Calculated properties

formula & method & remark & stretched Al-F bond length in the TS geometry (bond breaking) [Å] & TS imaginary mode frequency with a frozen slab (absolute value) [cm^-1] & net adsorbate charge at the transition state from Bader analysis [e] & ΔZPE‡ (forward) [eV] \\
\hline
dissociation of adsorbed AlH(CH₃)₂F into AlH(CH₃)₂* and F* on Al-terminated Al₃Ta(110) & rev-vdW-DF2 & - & 2.51 & 64 & -1.33 & -0.04 \\
Al–F bond cleavage in Al(N(CH₃)₂)F₂* yielding Al(N(CH₃)₂)F* and F* on the Al/Ir termination of IrAl(110) & rev-vdW-DF2 & - & 3.39 & 53 & -0.39 & -0.02 \\
surface reaction AlF_ad → Al_ad + F_ad on the Al termination of Al₃Ti(110) & rev-vdW-DF2 & - & 2.52 & 106 & -0.68 & -0.02 \\
the reaction Al(CH3)3F* → Al(CH3)3* + F* on Al-terminated γ-TiAl(110) & rev-vdW-DF2 & the surface itself rearranges; DFT didn't follow the whole path; further bonds break past the saddle & 2.10 & 93 & -1.10 & 0.00 \\
the reaction AlF* → Al* + F* on Mo(111) & rev-vdW-DF2 & - & 2.59 & 118 & -0.15 & -0.01 \\
AlClF(a) → AlCl(a) + F(a) on RhAl(110)-Al/Rh & rev-vdW-DF2 & - & 2.52 & 141 & 0.03 & -0.02 \\
surface reaction AlF₂_ads → AlF_ads + F_ads on single-crystal Rh(211) & rev-vdW-DF2 & - & 2.52 & 187 & 0.54 & -0.02 \\
Al(CH₃)₂F(a) → Al(CH₃)₂(a) + F(a) on NiAl(110)-Al/Ni & rev-vdW-DF2 & - & 3.08 & 43 & -0.36 & -0.03 \\
dissociation of Al(N(CH₃)₂)F₂* into Al(N(CH₃)₂)F* and F* on Al-terminated RuAl(100) & rev-vdW-DF2 & - & 3.32 & 105 & -1.66 & -0.04 \\